Computed values

Compound & Symmetry & Theory & Result \\
\hline
MgO$_{2}$Pt & Cmmm, No. 65 & r2SCAN meta-GGA & unscreened plasma energy of free electrons 4.87 eV; least unscreened plasma energy over polarisations 0.50 eV; lowest plasmon 4.18 eV; width of clear window above plasmon 0.59 eV; plasmonic quality −ε1/ε2 at 633 nm 0.85; sunlight absorbed by an opaque piece 44 % \\
Ni$_{2}$Si$_{3}$W & Pmc2$_{1}$, No. 26 & r2SCAN meta-GGA & unscreened plasma energy of free electrons 3.62 eV; least unscreened plasma energy over polarisations 1.59 eV; lowest plasmon 21.09 eV; sunlight absorbed by an opaque piece 51 %; daylight through a 10 nm film 26 %; width of hyperbolic range 0.49 eV \\
Ag$_{4}$PdSr & P$\bar{6}$m2, No. 187 & r2SCAN meta-GGA & unscreened plasma energy of free electrons 5.59 eV; least unscreened plasma energy over polarisations 5.29 eV; lowest plasmon 6.28 eV; plasmonic quality −ε1/ε2 at 633 nm 1.7; sunlight absorbed by an opaque piece 30 %; daylight through a 10 nm film 53 % \\
CuTi$_{4}$Zr & P4/mmm, No. 123 & r2SCAN meta-GGA & unscreened plasma energy of free electrons 3.34 eV; least unscreened plasma energy over polarisations 3.17 eV; lowest plasmon 16.39 eV; plasmonic quality −ε1/ε2 at 633 nm 0.26; sunlight absorbed by an opaque piece 37 %; daylight through a 10 nm film 22 % \\
As$_{2}$CuSc & P4/nmm, No. 129 & r2SCAN meta-GGA & unscreened plasma energy of free electrons 5.15 eV; least unscreened plasma energy over polarisations 1.61 eV; lowest plasmon 17.71 eV; sunlight absorbed by an opaque piece 43 %; daylight through a 10 nm film 25 %; width of hyperbolic range 0.55 eV \\
Rh4GeSi3 & Pm & r2SCAN meta-GGA & unscreened plasma energy of free electrons 2.58 eV; least unscreened plasma energy over polarisations 1.29 eV; lowest plasmon 21.14 eV; sunlight absorbed by an opaque piece 55 %; daylight through a 10 nm film 23 %; width of hyperbolic range 0.44 eV \\
GeIrSr & P$\bar{6}$m2, No. 187 & r2SCAN meta-GGA & unscreened plasma energy of free electrons 5.26 eV; least unscreened plasma energy over polarisations 2.27 eV; lowest plasmon 4.59 eV; width of clear window above plasmon 0.00 eV; plasmonic quality −ε1/ε2 at 633 nm 0.22; sunlight absorbed by an opaque piece 45 % \\
CaLa$_{4}$Sb$_{5}$ & Immm, No. 71 & r²SCAN+rVV10 & unscreened plasma energy of free electrons 2.21 eV; least unscreened plasma energy over polarisations 1.84 eV; lowest plasmon 9.64 eV; sunlight absorbed by an opaque piece 64 %; daylight through a 10 nm film 50 %; width of hyperbolic range 0.00 eV \\
BV & I4$_{1}$/amd, No. 141 & r2SCAN meta-GGA & unscreened plasma energy of free electrons 3.87 eV; least unscreened plasma energy over polarisations 3.81 eV; sunlight absorbed by an opaque piece 43 %; daylight through a 10 nm film 20 %; width of hyperbolic range 0.00 eV; mean interband ε2 from 800 to 2500 nm 40 \\
SnTeY$_{2}$ & P4/mmm, No. 123 & r²SCAN+rVV10 & unscreened plasma energy of free electrons 2.72 eV; lowest plasmon 14.58 eV; sunlight absorbed by an opaque piece 58 %; daylight through a 10 nm film 41 %; width of hyperbolic range 0.00 eV; mean interband ε2 from 800 to 2500 nm 19 \\
BaSr2Ga2Sn2 & Immm & r2SCAN meta-GGA & unscreened plasma energy of free electrons 2.31 eV; least unscreened plasma energy over polarisations 1.03 eV; lowest plasmon 0.62 eV; interband onset 0.66 eV; width of clear window above plasmon 0.04 eV; sunlight absorbed by an opaque piece 57 % \\
Al$_{4}$PdRhSc$_{2}$ & Amm2, No. 38 & r2SCAN meta-GGA & unscreened plasma energy of free electrons 4.17 eV; least unscreened plasma energy over polarisations 3.67 eV; lowest plasmon 15.56 eV; plasmonic quality −ε1/ε2 at 633 nm 0.19; sunlight absorbed by an opaque piece 42 %; daylight through a 10 nm film 30 % \\
Al$_{3}$RuSc$_{3}$Sn$_{2}$ & P$\bar{6}$2m, No. 189 & r2SCAN meta-GGA & unscreened plasma energy of free electrons 1.84 eV; lowest plasmon 15.13 eV; sunlight absorbed by an opaque piece 50 %; daylight through a 10 nm film 25 %; width of hyperbolic range 0.00 eV; mean interband ε2 from 800 to 2500 nm 25 \\
InLa$_{5}$S$_{4}$ & I4/m, No. 87 & r²SCAN+rVV10 & unscreened plasma energy of free electrons 2.93 eV; least unscreened plasma energy over polarisations 2.65 eV; lowest plasmon 11.54 eV; plasmonic quality −ε1/ε2 at 633 nm 0.16; sunlight absorbed by an opaque piece 54 %; daylight through a 10 nm film 53 % \\
Al$_{3}$AuLa$_{2}$ & Fmmm, No. 69 & r2SCAN meta-GGA & unscreened plasma energy of free electrons 2.89 eV; least unscreened plasma energy over polarisations 2.43 eV; lowest plasmon 12.66 eV; sunlight absorbed by an opaque piece 46 %; daylight through a 10 nm film 30 %; width of hyperbolic range 0.00 eV \\
MnPd5In4 & P4/mmm & r2SCAN meta-GGA & unscreened plasma energy of free electrons 6.70 eV; least unscreened plasma energy over polarisations 6.03 eV; lowest plasmon 11.65 eV; plasmonic quality −ε1/ε2 at 633 nm 0.85; sunlight absorbed by an opaque piece 32 %; daylight through a 10 nm film 45 % \\
Ag$_{7}$BaPd$_{5}$ & Imm2, No. 44 & r2SCAN meta-GGA & unscreened plasma energy of free electrons 3.84 eV; least unscreened plasma energy over polarisations 3.56 eV; lowest plasmon 7.56 eV; plasmonic quality −ε1/ε2 at 633 nm 0.36; sunlight absorbed by an opaque piece 38 %; daylight through a 10 nm film 34 % \\
Ru$_{5}$Ta$_{4}$Zr & P4/mmm, No. 123 & r2SCAN meta-GGA & unscreened plasma energy of free electrons 4.45 eV; least unscreened plasma energy over polarisations 3.36 eV; lowest plasmon 15.65 eV; sunlight absorbed by an opaque piece 42 %; daylight through a 10 nm film 18 %; width of hyperbolic range 0.00 eV \\
Ga$_{4}$IrPd$_{3}$Sr$_{2}$ & P$\bar{4}$m2, No. 115 & r2SCAN meta-GGA & unscreened plasma energy of free electrons 4.11 eV; least unscreened plasma energy over polarisations 3.33 eV; lowest plasmon 12.41 eV; plasmonic quality −ε1/ε2 at 633 nm 0.79; sunlight absorbed by an opaque piece 32 %; daylight through a 10 nm film 33 % \\
RuS$_{6}$Zr$_{3}$ & R$\bar{3}$, No. 148 & r2SCAN meta-GGA & unscreened plasma energy of free electrons 2.50 eV; least unscreened plasma energy over polarisations 1.90 eV; lowest plasmon 20.32 eV; sunlight absorbed by an opaque piece 61 %; daylight through a 10 nm film 51 %; width of hyperbolic range 0.00 eV \\
Pd6Zn2As & P42/mnm & r2SCAN meta-GGA & unscreened plasma energy of free electrons 4.62 eV; least unscreened plasma energy over polarisations 4.32 eV; plasmonic quality −ε1/ε2 at 633 nm 0.32; sunlight absorbed by an opaque piece 36 %; daylight through a 10 nm film 27 %; width of hyperbolic range 0.00 eV \\
LaNNi$_{2}$P & Cmcm, No. 63 & r2SCAN meta-GGA & unscreened plasma energy of free electrons 3.30 eV; least unscreened plasma energy over polarisations 3.09 eV; lowest plasmon 14.90 eV; sunlight absorbed by an opaque piece 49 %; daylight through a 10 nm film 40 %; width of hyperbolic range 0.00 eV \\
TaV & Cmcm, No. 63 & r2SCAN meta-GGA & unscreened plasma energy of free electrons 2.95 eV; least unscreened plasma energy over polarisations 2.41 eV; lowest plasmon 21.41 eV; sunlight absorbed by an opaque piece 38 %; daylight through a 10 nm film 11 %; width of hyperbolic range 0.00 eV \\
Ag$_{9}$Ga$_{2}$Mg & P4/mmm, No. 123 & r2SCAN meta-GGA & unscreened plasma energy of free electrons 7.12 eV; least unscreened plasma energy over polarisations 6.50 eV; plasmonic quality −ε1/ε2 at 633 nm 4.9; sunlight absorbed by an opaque piece 15 %; daylight through a 10 nm film 48 %; width of hyperbolic range 0.00 eV \\
Al$_{2}$Bi$_{2}$Sc$_{5}$ & Cmce, No. 64 & r2SCAN meta-GGA & unscreened plasma energy of free electrons 1.67 eV; least unscreened plasma energy over polarisations 0.83 eV; lowest plasmon 14.63 eV; sunlight absorbed by an opaque piece 51 %; daylight through a 10 nm film 37 %; width of hyperbolic range 0.00 eV \\
B$_{3}$Rh$_{4}$ & R$\bar{3}$m, No. 166 & r2SCAN meta-GGA & unscreened plasma energy of free electrons 4.10 eV; least unscreened plasma energy over polarisations 4.03 eV; sunlight absorbed by an opaque piece 46 %; daylight through a 10 nm film 29 %; mean interband ε2 from 800 to 2500 nm 27 \\
Cu$_{2}$Sc$_{3}$Zn$_{7}$ & R$\bar{3}$m, No. 166 & r2SCAN meta-GGA & unscreened plasma energy of free electrons 4.94 eV; least unscreened plasma energy over polarisations 4.64 eV; lowest plasmon 12.85 eV; plasmonic quality −ε1/ε2 at 633 nm 0.78; sunlight absorbed by an opaque piece 35 %; daylight through a 10 nm film 46 % \\
ZrMn4P2 & P42/mnm & r2SCAN meta-GGA & unscreened plasma energy of free electrons 2.09 eV; least unscreened plasma energy over polarisations 1.95 eV; lowest plasmon 20.40 eV; sunlight absorbed by an opaque piece 45 %; daylight through a 10 nm film 21 %; width of hyperbolic range 0.00 eV \\
Au$_{2}$Mg$_{2}$Zn & P4/mbm, No. 127 & r2SCAN meta-GGA & unscreened plasma energy of free electrons 7.85 eV; least unscreened plasma energy over polarisations 7.72 eV; lowest plasmon 8.60 eV; plasmonic quality −ε1/ε2 at 633 nm 2.9; sunlight absorbed by an opaque piece 13 %; daylight through a 10 nm film 32 % \\
Chevrel-phase Mo$_{6}$Se$_{8}$Tl & - & r2SCAN meta-GGA & unscreened plasma energy of free electrons 1.31 eV; least unscreened plasma energy over polarisations 1.24 eV; lowest plasmon 20.59 eV; sunlight absorbed by an opaque piece 63 %; daylight through a 10 nm film 33 %; width of hyperbolic range 0.00 eV \\
Hf3Se4 & P63/m & r2SCAN meta-GGA & unscreened plasma energy of free electrons 2.03 eV; least unscreened plasma energy over polarisations 1.72 eV; lowest plasmon 19.76 eV; sunlight absorbed by an opaque piece 56 %; daylight through a 10 nm film 60 %; width of hyperbolic range 0.00 eV \\
FeMnV$_{6}$ & Pm$\bar{3}$, No. 200 & r2SCAN meta-GGA & unscreened plasma energy of free electrons 3.52 eV; lowest plasmon 11.19 eV; plasmonic quality −ε1/ε2 at 633 nm 0.25; sunlight absorbed by an opaque piece 34 %; daylight through a 10 nm film 14 %; mean interband ε2 from 800 to 2500 nm 66 \\